Calculated properties

We ran optB88-vdW//rev-vdW-DF2 on SiH3SiH2SiH2 on N(CH3)2-covered C54 TiSi2(111) (Si-terminated, initially 3.7 N(CH3)2/nm²) (surface cell area 1.36 nm²) (remark: the same calculation in rev-vdW-DF2 missed its lab check on clean surfaces; the layer rearranges into a higher form than its reference, and a lower one may exist; an adsorbed state may be short-lived) and found that its E_form using SiH4 gas and H2 gas as references is -0.05 eV and its adsorption energy relative to that on the clean surface (positive = destabilized) is 0.55 eV. When adsorbed TaBr on Si-terminated TaSi2(10-12) carrying 3.9 pre-adsorbed Cl per nm² (surface cell area 1.53 nm²) is calculated with optB88-vdW//rev-vdW-DF2 (remark: the same calculation in rev-vdW-DF2 missed its lab check on clean surfaces; the layer rearranges into a higher form than its reference, and a lower one may exist), the formation energy relative to Ta(s), HBr(g) and H2(g) is -1.70 eV and the adsorption energy relative to that on the clean surface (positive = destabilized) is 0.06 eV. When H interstitial (H_i) near the interface, o-Hf0.5Zr0.5O2(100) on a-SiO2 (2.3 Å into the orthorhombic Hf0.5Zr0.5O2 from interface 1, bonded to 1 O at charge +1, bonded to 1 Si at charge -1, Fermi level at the VBM of orthorhombic Hf0.5Zr0.5O2, against H2 molecules) is calculated with r²SCAN (remark: one site in one model; the H stays a proton, with its electrons on the stack's own atoms; not checked against measurements), the formation energy (q = 0) is 2.60 eV. When atomic O on CHC-precovered Rh(111) (3.0 CHC/nm²) (surface cell area 1.01 nm²) is calculated with RPBE//rev-vdW-DF2 (remark: the same calculation in rev-vdW-DF2 missed its lab check on clean surfaces), the E_form using H2O gas and H2 gas as references is 0.79 eV and the adsorption energy relative to that on the clean surface (positive = destabilized) is 0.18 eV. When Hf-site La near the a-HfO2/a-SiO2 interface (0.4 Å into the amorphous SiO2 from interface 2, at a site bonded to 7 O, Fermi level at the VBM of amorphous HfO2, against double hcp La and hcp Hf) is calculated with HSE (remark: one site in one model; a hybrid's energy for a metal is a doubtful reference; not checked against measurements), the formation energy (q = -1) is 3.08 eV. When fluorine interstitial defect in amorphous In-Ga-Zn oxide of metal composition In:Ga:Zn = 2:3:1 (site where it relaxes to a fluoride ion in the -1 charge state, F coordinated to Ga (1.96 Å) and Zn (2.04 Å), Fermi level at the CBM, relative to ½F2) is calculated with HISS (remark: a learned potential made the glass; not checked against measurements; one site in one model; includes a lasting rearrangement of the glass), the defect formation energy, q = -1 is -3.50 eV. We ran r²SCAN+rVV10//rev-vdW-DF2 on SiH3SiH2 adsorbed on Ru(0001) precovered with 11.8 F per nm² (1.02 nm² cell) (remark: the same calculation in rev-vdW-DF2 missed its lab check on clean surfaces; an adsorbed state may be short-lived) and found that its E_form using SiH4 gas and H2 gas as references is -1.54 eV. When NH2N adsorbed on Pt(111) is calculated with r²SCAN+rVV10//rev-vdW-DF2 (remark: the same calculation in rev-vdW-DF2 missed its lab check), the E_form using NH3 gas and H2 gas as references is 1.37 eV. When O interstitial (O_i) near the interface, o-Hf0.5Zr0.5O2(100) on a-Al2O3 (0.6 Å into the orthorhombic Hf0.5Zr0.5O2 from interface 1, bonded to 1 Al + 1 Hf + 1 O + 1 Zr at charge +2, bonded to 1 Al + 1 Hf + 1 Zr at charge -2, Fermi level at the VBM of orthorhombic Hf0.5Zr0.5O2, against O2 molecules) is calculated with HSE (remark: one site in one model; not checked against measurements), the formation energy (q = +1) is 0.17 eV and the formation energy (q = 0) is 1.11 eV. We ran RPBE//rev-vdW-DF2 on SiH3SiHSiH3 adsorbed on Si-terminated MnP-type RhSi(011) (axes b < a < c) precovered with 4.4 PF3 per nm² (surface cell area 1.58 nm²) (remark: the same calculation in rev-vdW-DF2 missed its lab check on clean surfaces; an adsorbed state may be short-lived) and found that its E_form using SiH4 gas and H2 gas as references is 1.92 eV. We ran r²SCAN on interstitial H near the interface of SiO2 with GaN of either polarity (1.8 Å on the SiO2 side of interface 1 (Ga-face GaN(0001)/a-SiO2), bonded to 1 O at charge +1 and 1 Si at charge -1, E_F = VBM(GaN), reservoir: H2 molecules) (remark: one site in one model; its depth differs with its charge; not checked against measurements) and found that its formation energy (q = +1) is -1.19 eV. We ran rev-vdW-DF2 on acac adsorbed on Al-terminated Ni2Al3(10-11) (acac: acetylacetonate) (remark: this method missed its lab check) and found that its ΔE_form with CH4, H2O and H2 gases as the energy reference is 2.10 eV. When interstitial O in amorphous In-Zn oxide (In:Zn = 2:1) (at a site where it rests at charge 0 as a peroxide ion, with O bonded to In at 2.21 Å, In at 2.37 Å, and O bonded to In at 2.18 Å, In at 2.18 Å, Fermi level at the conduction band minimum, against ½O2) is calculated with HSE06 (relaxed in HSE06) (remark: a learned potential made the glass; not checked against measurements, and a related check on crystals missed; one site in one model; includes a lasting rearrangement of the glass), the defect formation energy, q = 0 is 0.64 eV, the defect formation energy, q = -1 is 0.70 eV and the defect formation energy, q = -2 is -0.58 eV. When adsorbed CHCHCHCHCCH2C on Ir(100) is calculated with RPBE//rev-vdW-DF2 (remark: the same calculation in rev-vdW-DF2 missed its lab check), the E_form using CH4 gas and H2 gas as references is 7.82 eV. When the F dopant at the O site of amorphous Ga-Zn-O with cation ratio Ga:Zn = 1:5 (oxygen position formerly bound to four zinc atoms at 1.82, 2.05, 2.12 and 2.18 Å, Fermi level at the bottom of the conduction band, relative to half a molecule each of F2 and O2) is calculated with r²SCAN (remark: a learned potential made the glass; not checked against measurements; one site in one model), the defect formation energy, q = +1 is -1.32 eV. We ran HSE on a Ge vacancy near the interface of GeO2 on Ge(001) (8.4 Å into the Ge from interface 2, at a site bonded to 4 Ge, Fermi level at the VBM of Ge, against Ge) (remark: one site in one model; not converged with the cell's size; not checked against measurements) and found that its formation energy (q = +1) is 3.48 eV, its formation energy (q = -1) is 3.17 eV, its formation energy (q = -2) is 3.35 eV and its formation energy (q = -3) is 3.98 eV.